First-principles data

clean (100) surface of TiN, surface N atom (bonded to H and 5 Ti; level with the adsorbate-free surface's top heavy atom) beside reacted CF3COOH (split into C2F3O2 (on Ti) and H (on N)), coverage 0.86 per nm² by PBEsol ΔSCF on r2SCAN+rVV10 geometries (remark: its lab check passed, but had no case like this; other products may be lower) => binding energy of the N 1s photoemission line (zero at the Fermi level, calibrated using one measured line) 397.82 eV, N 1s BE shift from the substrate signal 0.39 eV
hydroxylated monoclinic HfO2(-111) surface (2.3 terminal OH/nm², 2.3 bridging OH/nm²), N atom (in C6H18HfN3; bonded to 2 C and Hf, and to Hf of the surface; one of 2 alike) of reacted Hf(NMe2)4 (split into C6H18HfN3 (on Hf and O) and C2H7N (with H from the slab, with no bond to the surface)), coverage 0.76 per nm² by PBEsol ΔSCF on r2SCAN+rVV10 geometries (remark: its lab check passed, but had no case like this; other products may be lower) => N 1s binding energy (referenced to the vacuum level of the adsorbate-free surface, calibrated to one measured line) 403.20 eV
H/Ru(0001) (1 ML, fcc hollow), N atom (in C10H31N5Ta, which has no bond to the surface; bonded to H, 2 C and Ta) of reacted Ta(NMe2)5 (turned into C10H31N5Ta (with H from the slab, with no bond to the surface)), coverage 0.99 per nm² by RPBE ΔSCF on r2SCAN+rVV10 geometries (remark: its lab check passed, but had no case like this; other products may be lower; the hole is probably overscreened in this small cell; a charge-transfer final state, so the main line may lie higher) => binding energy of the N 1s photoemission line (zero at the Fermi level, calibrated using one measured line) 400.78 eV
(0001) surface of β-Si3N4 with NH2 and NH coverages of 6.0 and 6.0 nm⁻², N atom (in C3H12HfN3; bonded to 2 H and Hf; one of 2 alike) of the adsorbed product of the step N-Hf(NH2)(NEtMe)2* + NH3 → N-Hf(NH2)2(NEtMe)* + HNEtMe (earlier: Hf(NEtMe)4 binds at N-H and loses NEtMe as HNEtMe, then NH3 replaces the grafted group's NEtMe with NH2, releasing HNEtMe), coverage 0.67 per nm² by PBEsol ΔSCF on r2SCAN+rVV10 geometries (remark: its lab check passed, but had no case like this; the product may have lower forms) => N 1s binding energy (referenced to the vacuum level of the adsorbate-free surface, calibrated to one measured line) 401.43 eV, N 1s BE shift from the substrate signal 0.88 eV
Ir(111)-(2×2)-O (θ = 1/4, fcc sites), N atom (in C10H28N5Ta; bonded to 2 C and Ta; N-C 1.32 to 1.47 Å, N-Ta 2.23 Å) of reacted Ta(NMe2)5 (split into C10H28N5Ta (on Ir and O) and 2 × H (on Ir)), coverage 0.98 per nm² by RPBE ΔSCF on r2SCAN+rVV10 geometries (remark: its lab check passed, but had no case like this; other products may be lower) => binding energy of the N 1s photoemission line (zero at the Fermi level, calibrated using one measured line) 397.53 eV
AlN(10-10) fully covered with Al-NH2 and N-H groups (one NH2 per top Al, one H per top N), N atom (in H4HfN2; bonded to 2 H and Hf; accepting an H bond from N; one of 2 alike) of the adsorbed product of the step N-H* + N-Hf(NH2)3* → (N)2Hf(NH2)2* + NH3 (earlier: HfCl4 binds at N-H and loses Cl as HCl, then NH3 replaces the grafted group's Cl with NH2, releasing HCl (three times)), coverage 1.08 per nm² by r2SCAN ΔSCF on r2SCAN+rVV10 geometries (remark: its lab check passed, but had no case like this; the product may have lower forms) => N 1s binding energy (referenced to the vacuum level of the adsorbate-free surface, calibrated to one measured line) 402.22 eV, N 1s BE shift from the substrate signal 1.35 eV, initial-state N 1s chemical shift referenced to the substrate signal 0.47 eV, final-state relaxation term in BE(N 1s) − BE(substrate N 1s) 0.88 eV
bare W(110) surface, N atom (bonded to H and 2 C, and to W of the surface) of intact adsorbed imidazole, coverage 0.88 per nm² by r2SCAN ΔSCF on r2SCAN+rVV10 geometries (remark: its lab check passed, but had no case like this) => binding energy of the N 1s photoemission line (zero at the Fermi level, calibrated using one measured line) 399.77 eV
SiO2/4H-SiC(11-20) system with nitrogen incorporation, N atom (bonded to 3 Si at 1.73 to 1.89 Å; 1.9 Å from the defect's centre; 0.9 Å into the 4H-SiC from the interface) at a Si dangling bond (backed by two C and one N) (charge -1; 0.4 Å into the 4H-SiC from the interface) in a stack by HSE06 ΔSCF (remark: atoms' shifts narrowly missed their lab check; one small model of the interface) => BE(N 1s) from the valence-band edge E_V of 4H-SiC after calibration against a single measured line 394.75 eV
dehydrated amorphous SiO2 with strained, exposed Si sites and 1.4 free OH/nm², N atom (in C3H8N; bonded to 2 C, and to Si of the surface; accepting an H bond from O) of reacted Hf(NEtMe)4 (split into C6H16HfN2 (on O and Si) and 2 × C3H8N (on Si)), coverage 0.69 per nm² by HSE06 ΔSCF on r2SCAN+rVV10 geometries (remark: its lab check passed, but had no case like this; one small patch, and a learned potential made the glass; the surface is metastable, as it has a lower form; other products may be lower) => N 1s binding energy (referenced to the vacuum level of the adsorbate-free surface, calibrated to one measured line) 404.17 eV
TiN(001)/amorphous Ta2O5/TiN(001) with an excess of 5.2 O atoms nm⁻², N atom (bonded to 5 Ti at 2.11 to 2.16 Å; in the electrode's outer plane) in a stack by r2SCAN ΔSCF (remark: atoms' shifts narrowly missed their lab check; one small model of the interface) => nitrogen 1s photoelectron binding energy E_b below the Fermi level, calibrated to one experimental reference line 396.41 eV, N 1s chemical shift from the mean binding energy in the electrode interior -0.85 eV
bare Si(100), with buckled dimers (p(2×2)), N atom (bonded to 2 N) of intact adsorbed benzotriazole, coverage 0.85 per nm² by PBEsol ΔSCF on r2SCAN+rVV10 geometries (remark: its lab check passed, but had no case like this; less sure, as electrons probably drifted into a level that the hole pulls down) => N 1s binding energy (referenced to the vacuum level of the adsorbate-free surface, calibrated to one measured line) 405.51 eV
bare α-Al2O3(0001), N atom (in C2H6N; bonded to 2 C, and to Al of the surface) of the adsorbed product of the step SiMe2(NMe2)2 → SiMe2(NMe2)* + NMe2*, coverage 0.73 per nm² by HSE06 ΔSCF on r2SCAN+rVV10 geometries (remark: its lab check passed, but had no case like this; the product may have lower forms) => N 1s binding energy (referenced to the vacuum level of the adsorbate-free surface, calibrated to one measured line) 401.65 eV